{"compound": "O_i near the SiO₂/Si₀.₅Ge₀.₅(001) interface, Si₀.₅Ge₀.₅ coherently strained to Si", "system": "0.1 Å from interface 1 inside Si₀.₅Ge₀.₅, charge-dependent bonding: 2 Si at 0, 2 Si at -2", "method": "HSE06", "remark": "one site in one model; one charge is only metastable; its rebonding leaves an atom further out short of a bond; this method missed its lab check", "transition level above valence band of amorphous SiO2 (0/-2) [eV]": 5.76, "transition level below conduction band of amorphous SiO2 (0/-2) [eV]": 1.71}
{"compound": "V_C near the nitrided SiO₂/4H-SiC interface on the polar faces", "system": "5.8 Å into the 4H-SiC from interface 2, the C face, (000-1), of 4H-SiC against nitrided SiO2, at a site bonded to 4 Si", "method": "HSE06", "remark": "one site in one model; a metastable level; this method missed its lab check", "transition level above valence band of amorphous SiO2 (-1/-2) [eV]": 5.09, "transition level below conduction band of amorphous SiO2 (-1/-2) [eV]": 2.38}
{"compound": "V_Al near the SiO₂/Al₀.₂₅Ga₀.₇₅N interface on the polar faces of Al₀.₂₅Ga₀.₇₅N", "system": "interface 1 (SiO₂ against metal-polar (0001) Al₀.₂₅Ga₀.₇₅N), 5.9 Å into Al₀.₂₅Ga₀.₇₅N, bonded to 4 N", "method": "HSE06", "remark": "one site in one model; not converged with the cell's size; an unsure charge correction; this method missed its lab check", "transition level above valence band of amorphous SiO2 (-2/-3) [eV]": 3.04, "transition level below conduction band of amorphous SiO2 (-2/-3) [eV]": 4.43}
{"compound": "interstitial H near the interface of SiO2 on relaxed Si0.25Ge0.75(001)", "system": "z = 8.7 Å into Si₀.₂₅Ge₀.₇₅ from interface 1, at charge +1 1 Ge and 1 Si neighbours, at charge -1 1 Si neighbours", "method": "HSE06", "remark": "one site in one model; a metastable level; its depth differs with its charge; this method missed its lab check", "transition level above valence band of amorphous SiO2 (0/-1) [eV]": 4.58, "transition level below conduction band of amorphous SiO2 (0/-1) [eV]": 2.89}
{"compound": "O vacancy in the interfacial region of orthorhombic HfO₂(100) on amorphous SiO₂", "system": "1.8 Å from interface 1 on the orthorhombic HfO₂ side, site coordinated by 3 Hf", "method": "HSE06", "remark": "one site in one model; a metastable level; this method missed its lab check", "transition level above valence band of amorphous SiO2 (0/-1) [eV]": 5.76, "transition level below conduction band of amorphous SiO2 (0/-1) [eV]": 1.71, "transition level above valence band of orthorhombic HfO2 (-1/-2) [eV]": 4.77, "transition level below conduction band of orthorhombic HfO2 (-1/-2) [eV]": 1.26, "transition level above valence band of amorphous SiO2 (-1/-2) [eV]": 5.34, "transition level below conduction band of amorphous SiO2 (-1/-2) [eV]": 2.13}
{"compound": "interstitial O near the interface of SiO2 on GaN(1-100)", "system": "0.7 Å into the amorphous SiO2 from interface 1, bonded to 2 Ga + 1 Si at charge +2, bonded to 1 Ga + 1 Si at charge -2", "method": "HSE06", "remark": "one site in one model; a metastable level; this method missed its lab check", "transition level above valence band of amorphous SiO2 (-1/-2) [eV]": 3.97, "transition level below conduction band of amorphous SiO2 (-1/-2) [eV]": 3.50}